Calculated properties

formula & system & method & remark & result \\
\hline
Si32C16O48H32 supercell representing OSG (SiCOH) with one CH2 bridge per three oxygen bridges & reaction Si-O + NH3 → Si-NH2 + H-O of one molecule with one Si-O bond, one 1.62 Å bond taken as typical, in a 144° Si–O–Si linkage with 4 O on the attacked Si and 2 Si on the leaving-group O, reactant state with the molecule nearby & r2SCAN+rVV10 & the glass is a bond-switching model & Bader atomic charge Q of the attacked silicon centre 3.27 e; Bader charge of the leaving oxygen -1.64 e; net Bader charge on the reacting molecule's N -1.18 e; Bader charge on the transferred H atom 0.38 e \\
orthorhombic Pca2_1 HfO2 with Y and Ge on 12.5% and 6.25% of the cation sites and compensating V_O on 3.12% of the O sites & relaxed lattice parameters and positions (zero stress), one Hf26Y4Ge2O62 SQS, no configurational averaging & r2SCAN+rVV10 & - & mean net Bader charge of Y 2.26 e; mean net Bader charge of Hf 2.72 e; mean net Bader charge of Ge 2.48 e; mean net Bader charge of O -1.37 e \\
a-InGaZnO (In:Ga:Zn = 1:3:6) & In atom (bonded to 5 O at 2.03 to 2.47 Å), defect-free, melt-quenched sample 1 & LAK on r2SCAN geometries & such values missed their lab check, which had only other elements; a learned potential made the glass & quadrupole coupling constant C_Q of ¹¹⁵In 263 MHz \\
rutile-type TiO2–ZrO2 superlattice with (100) interfaces & 1 and 3 cation planes in turn, stress-free, space group P2, the ideal rutile cell's axes, single domain at 0 K and fixed strain & r2SCAN+rVV10 with PBEsol's Born charges and ε∞ & this method missed its lab check; the cell is polar, so this may be a frozen ferroelectric's response; undoped rutile TiO2 comes out much too soft & orientationally averaged static dielectric constant 34.9; ε_⊥(ω = 0) normal to the layers 36.6; static relative permittivity along the a axis 36.6; total (electronic + ionic) dielectric constant along b 37.6; c-axis static dielectric constant 30.5 \\
tetragonal (P42/nmc) ZrO2 with Ge on 25% of the cation sites & stress-free, one quasi-random Zr24Ge8O64 cell & HSE06 on r2SCAN+rVV10 geometries & the same calculation in r2SCAN+rVV10 missed its lab check; the monoclinic phase is strongly distorted; the tetragonal cell is distorted, and is tetragonal only on average & energy relative to the monoclinic phase 0.3 meV per formula unit \\
IrClF5···SiCl3F product complex formed by gas-phase ligand exchange between IrF6 and SiCl4 & quartet PES & PW6B95-D3(BJ)//ωB97X-D3(BJ) & not checked against measurements; strong spin-orbit coupling is left out & ΔH_298 with respect to the isolated reactants -101.8 kJ mol⁻¹ \\
β-Si3N4(0001) terminated with 6.0 NH2 and 6.0 NH groups per nm² & reaction N-H* + GaMe3 → N-GaMe2* + CH4 (first ligand exchange), surface supercell of 1.50 nm² & r2SCAN+rVV10 & - & transition-state interatomic distance of the H–C bond made in the reaction 1.43 Å; transition-state interatomic distance of the Ga–N bond made in the reaction 2.00 Å; transition-state interatomic distance of the N–H bond broken in the reaction 1.34 Å; transition-state interatomic distance of the Ga–C bond broken in the reaction 2.26 Å; lower limit of the transition-state imaginary frequency 1450 cm^-1 \\
an isolated pair of neutral H and Os atoms & lowest electronic state found & scalar-relativistic r2SCAN & - & energy of the highest occupied orbital at an internuclear distance of 1.3 Å -4.89 eV \\
hydroxylated monoclinic HfO2(-111), with 2.3 terminal OH and 2.3 bridging OH per nm² & surface Hf atom (bonded to 6 O, and to O of the adsorbate; 1.9 Å below the adsorbate-free surface's top heavy atom) beside intact adsorbed N2O, coverage 0.76 per nm² & PBEsol ΔSCF on r2SCAN+rVV10 geometries & its lab check passed, but had no case like this; less sure for a transition metal in a compound & Hf 4f7/2 BE shift from the substrate signal 0.21 eV \\
a-InGaZnO4 (cooling rate 3 K/ps) & Zn atom (bonded to 4 O; 2.99 Å from the defect) at interstitial H (charge +1; as a hydroxyl; nearest metals Zn at 2.4 Å, In at 2.6 Å, In at 2.7 Å, Zn at 2.9 Å and Zn at 3.0 Å) & r²SCAN & not checked against measurements; a learned potential made the glass; without the cell's charged background, about 0.2 eV higher per unit of positive charge; with the core hole its sign may differ & initial-state Zn 1s core-level shift (CLS) from the mean Zn binding energy in the defect-free film -0.07 eV; Zn 1s binding energy shift without final-state effects, relative to the same atom in the absence of the defect 0.07 eV \\
substitutional N at the O site in amorphous In2O3 & O site, d(O–In) = 2.15, 2.17, 2.20, 2.33 Å in the pristine structure & HISS & a learned potential made the glass; not checked against measurements, and a related check on crystals missed; a single hole may be bound too weakly; one site in one model & effective electron–electron correlation energy U 0.36 eV \\
one N atom replacing one O atom in amorphous Ga-Zn oxide (Ga:Zn atomic ratio 1:5) & O site with Ga–O = 1.82 Å and Zn–O = 1.94, 2.07, 2.11 Å before defect formation & HSE & a learned potential made the glass; not checked against measurements, and a related check on crystals missed; a single hole may be bound too weakly; one site in one model; includes a lasting rearrangement of the glass & effective electron–electron correlation energy U -0.47 eV \\
gas-phase dissociative ionization e⁻ + SeH(vinyl) → Se(vinyl) + H⁺ + 2 e⁻ & - & PBE0-D3(BJ)//ωB97X-D3(BJ) & not checked against measurements & thermochemical threshold at 0 K 16.64 eV \\
loss of one H atom from adsorbed CH3CH2OH to the Ir(111) surface, leaving CH2CH2OH* and H* & - & RPBE//rev-vdW-DF2 & - & forward barrier E_a,fwd, referenced to the adsorbed reactant 0.90 eV; apparent activation energy relative to the gas-phase reactant 0.93 eV \\
4H-SiC(000-1) that is otherwise covered with H & reaction SiCl3CH3(g) → SiCl2CH3* + Cl* (dissociative adsorption) at two neighbouring top atoms (bare C and bare C), surface supercell of 0.98 nm² & rev-vdW-DF2//r2SCAN+rVV10 & not checked against measurements & energy of adsorption before reaction, with negative values for bound states -0.43 eV; reaction energy relative to the separated reactants -2.60 eV \\
the gas-phase reaction SeH(NMe2) → Se + HNMe2 & - & PBE0-D3(BJ) & not checked against measurements & ΔH_rxn at 298 K 131.5 kJ mol⁻¹; entropy change of the reaction at 298 K and 1 bar 129 J/(mol K) \\